Calculated properties

According to r2SCAN, an O atom (bonded to 1 In, 1 Ga and 1 Zn; 3.73 Å from the defect) at interstitial H (charge +1; as a hydroxyl; nearest metals Zn at 2.3 Å, Ga at 2.5 Å, In at 2.6 Å, Zn at 2.8 Å and In at 2.9 Å) in low-density a-InGaZnO4 (ρ = 5.53 g/cm³) (remark: such values missed their lab check; a learned potential made the glass) has a ¹⁷O NMR quadrupolar coupling parameter C_Q of 5.28 MHz and an EFG asymmetry parameter η of 0.77.